Computed values

At the ωB97M-V//ωB97X-D3(BJ) level, the gas-phase protolysis Ga(C2H5)3 + CH3SH → Ga(C2H5)2(CH3S) + C2H6 (remark: this method missed its lab check on activation energies) shows an enthalpy of the singlet transition state relative to the separated reactants at 298 K of 37.7 kJ/mol.
According to r²SCAN molecular dynamics, the recoil ejection of SiI from the surface of H-terminated Si(100)-(2×1) (initially one H per dimer atom) with 5.1 H atoms per nm² replaced by I (kick along the outward normal to the group SiI as a whole, which has 3 Si-Si bonds to the surface and whose Si lies 2.35 Å below the highest atom, 1.18 nm² cell at 0 K, one trajectory after a recoil of 28.13 eV) has a polar emission angle as the Si comes clear of the surface of 17 degrees, a kinetic energy of Si parallel to the surface at the moment of escape of 0.14 eV, a slab kinetic energy as the Si atom clears the surface of 0.83 eV and a largest displacement of any substrate atom when the silicon atom breaks free of the surface of 0.46 angstrom.